Simulation summary

- barium-doped tetragonal Hf₀.₅Zr₀.₅O₂ (space group P42/nmc) with Ba on 6.25% of its cation sites and compensating vacancies on 3.12% of its O sites, in-plane lattice fixed to the polar phase's (001) plane at -2% biaxial strain, most stable orientation of this phase, one Hf₁₅Zr₁₅Ba₂O₆₂ special quasirandom structure: HSE06 on r2SCAN+rVV10 geometries (remark: the same calculation in r2SCAN+rVV10 missed its lab check; the tetragonal cell is distorted, and is tetragonal only on average) energy difference from the polar Pca2_1 film, E − E_film(Pca2_1) -6.0 meV per formula unit